Simulation summary

Q: What does GGA-PBE give for half-Heusler GdPtBi?
A: The formation energy is -1.02 eV/atom.

Task: estimate the PET-OMat-S+D3(BJ) (machine-learned potential) result for trigonal ordered Cd0.25Zn0.75Se0.25S0.25Te0.5 [P3m1, no. 156] (3 + 3 superlattice).
Answer: formation energy -0.47 eV/atom

Task: estimate the PBE+rVV10L result for TaNbCS [Imm2] (remark: doubtful: it includes the strain energy of another functional's geometry).
Answer: formation energy -0.70 eV/atom

Q: What does GGA-PBE give for Na2Mg2SbAs [Pmma] (1 + 1 superlattice) (remark: doubtful: it includes the strain energy of another functional's geometry)?
A: The formation energy is -0.57 eV/atom.